{"formula": "wurtzite GaN", "sg": "P6₃mc", "case": "Al incorporated on the Ga sublattice adjacent to Mn incorporated on the Ga sublattice (Al_Ga–Mn_Ga), charge 0, spin 2, about Cs symmetry, nucleus: Ga with 4 N at 1.94 to 1.98 Å, 3.16 Å from the atom with the most spin", "xc": "DD-PBE0 on HSE06 geometries", "remark": "the isotropic part lacks core polarization", "isotropic ⁶⁹Ga hyperfine coupling a [MHz]": 11.2, "axial ⁶⁹Ga hyperfine coupling b (A∥ = a + 2b) [MHz]": 0.63}